Simulation summary

With PBE+D3(BJ), we obtain for As4O3S3 (No. 5) a mean atomic volume of 20.1 Å³/atom.
With PBEsol, we obtain for CsLiSnN2 (No. 115) (biaxially strained by -0.5% in the (001) plane) a strain perpendicular to the (001) plane of 0.316 %.
Calculations on MnPBr (No. 29) (FM) with HSEsol yield a net spin moment of 0.33 Bohr magnetons per atom.
With MACE-MPA-0 (machine-learned potential), we obtain for ordered AlP0.5As0.5 (No. 216) (remark: without LO-TO splitting) a highest-frequency Γ mode without LO–TO splitting of 393 cm-1.
With PET-OMAD-S (machine-learned potential), we obtain for gamma-CuTi-type TiAg (biaxially strained by -0.75% in the (001) plane) a strain energy of 0.866 meV/atom and a mean in-plane stress σ_∥ (positive = tensile) of -1.110 GPa.
Calculations on In2S2Se (Cc) (-4.5% biaxial strain in the (001) plane, other dimensions held) with PBEsol yield a mean nearest-neighbor separation of 2.485 Å, a min. S–1NN distance of 2.460 Å and a maximum first-shell bond length around sulfur of 2.700 Å.
With PBEsol, we obtain for a sheet of BiInTe3 (remark: doubtful) an electron affinity of 4.12 eV.
Calculations on LaFeSi (P4/nmm) (+0.5% uniaxial strain along [110]) with PBEsol yield a mean density of states in a window of roughly ±0.2 eV centred on E_F of 0.885 states/eV per atom, a strain energy of 0.286 meV/atom and a uniaxial stress (tension positive) of 0.987 GPa.
Calculations on InAl4BN6 (No. 156) with PET-OMat-S (machine-learned potential) yield an elastic constant C11 of -42.14 GPa, an elastic constant C12 of 476.6 GPa, an elastic constant C13 of 95.73 GPa, an elastic constant C33 of 404.3 GPa and an elastic constant C44 of 64.37 GPa.
Calculations on niobium subcarbide (Nb2C) (No. 164) (uniaxial strain ∥ [11-20]: -1.5%) with PBE yield a mean atomic volume of 14.0 Å³/atom.
With MACE-MPA-0 (machine-learned potential), we obtain for ordered Ge0.375Si0.625 (No. 35) (uniaxial strain ∥ [010]: +0.8%) a strain energy of 0.492 meV/atom and a uniaxial stress (tension positive) of 0.928 GPa.
Calculations on ordered Sc0.75Al0.25N (No. 187) with WC (remark: doubtful: it includes the strain energy of another functional's geometry) yield an enthalpy of formation of -1.96 eV/atom.
Calculations on Cu3Au3Sn2 (Amm2) with r²SCAN+rVV10 (remark: doubtful: it includes the strain energy of another functional's geometry) yield an enthalpy of formation of 0.02 eV/atom.
With PBE+D3(BJ), we obtain for PbSiP2 (No. 156) a mean atomic volume of 25.4 Å³/atom.
With PBE+U, we obtain for RbNiAsO4 (R-3) a lattice parameter along the a axis of 5.094 Å and a lattice constant c of 29.98 Å.
Calculations on Pb2HfSnO6 (No. 25) with PBE (remark: doubtful: it includes the strain energy of another functional's geometry) yield an enthalpy of formation of -1.98 eV/atom.